{"compound": "cubic silver", "space_group": "#225", "system": "H at an interstitial site, most stable site, H next to 6 Ag", "method": "DFT (r2SCAN)", "shortest hydrogen-silver distance [Å]": 2.10, "distance between the H atom and the closest Ag site of the perfect lattice [Å]": 2.05}